First-principles data

## CoCl2 surface with (10-14) orientation, reaction Co* + 2 Cl* + en(g) → Co vacancy + CoCl2(en)(g) (en = ethylenediamine) at a top Co atom (originally bonded to 5 Cl), surface unit cell of 1.49 nm²
r²SCAN+rVV10 results
remark: not checked against measurements
overall reaction energy per atom removed: 0.66 eV

## ordered In0.75Al0.25As [P-43m, no. 215], Ge_Al center, chemically ordered alloy, elemental reservoirs (Δμi = 0 for all species)
r²SCAN+rVV10 with HSE06 band edges results
remark: not checked against measurements
energy of defect formation with the Fermi level at the gap centre: 1.25 eV
lowest-formation-energy charge state at midgap: 1 e

## a-InGaZnO (In:Ga:Zn = 1:1:4), O atom (bonded to 2 Ga and 1 Zn; 2.52 Å from the defect) at an O vacancy holding one H (charge +1; as H on metal; the missing O was bonded to 1 In, 1 Ga and 2 Zn; nearest metals Ga at 1.9 Å, Zn at 2.0 Å, In at 2.5 Å, Zn at 2.6 Å and Zn at 3.3 Å)
DFT (r2SCAN) results
remark: such values missed their lab check; a learned potential made the glass
NQCC C_Q for ¹⁷O: 4.39 MHz
EFG asymmetry parameter η: 0.22

## amorphous In-Zn oxide (In:Zn = 1:3), In atom (bonded to 4 O and 1 H; to 5 O without the defect; 1.90 Å from the defect) at an O vacancy holding one H (charge +1; as H on metal; the missing O was bonded to 1 In and 3 Zn; nearest metals In at 1.9 Å, Zn at 2.0 Å, Zn at 2.0 Å, Zn at 2.3 Å and Zn at 3.4 Å)
HSE06 on r²SCAN geometries results
remark: such values missed their lab check, which had only other elements; a learned potential made the glass; includes a lasting rearrangement of the glass
¹¹⁵In quadrupolar coupling constant C_Q: 75 MHz

## conversion of MoO2Br2(g) + 5 SiH2Cl2(g) into MoSi2(s) + SiBr2(g) + 2 SiO(g) + 10 HCl(g)
rev-vdW-DF2 results
remark: this method missed its lab check, putting depositions too far uphill
electronic energy of reaction: 9.17 eV
Gibbs free energy change at 200 °C for gaseous reactants and products each at 1 bar: 4.60 eV
Gibbs free energy change at 300 °C for gaseous reactants and products each at 1 bar: 3.70 eV
Gibbs free energy change at 400 °C for gaseous reactants and products each at 1 bar: 2.81 eV

## Cu(111) (clean surface), pentanenitrile adsorbed, 0.88 nm² surface unit cell
r²SCAN+rVV10 results
molecular adsorption energy (negative if bound): -0.94 eV

## reaction Al(CH3CH(CH2)CH3)(N(CH3)2)* → Al(N(CH3)2)* + CH3CH(CH2)CH3* on Al-terminated γ-TiAl(110)
rev-vdW-DF2 results
remark: this method missed its lab check; the top lies below the separated reactants or products
barrier height from the adsorbed reactant to the transition state: 0.81 eV

## Ti5Si3 [P63/mcm], interstitial Au
PBEsol on r²SCAN geometries results
remark: not checked against measurements; it pushes an atom of Si off its site
heat of solution of Au from bulk gold: 1.14 eV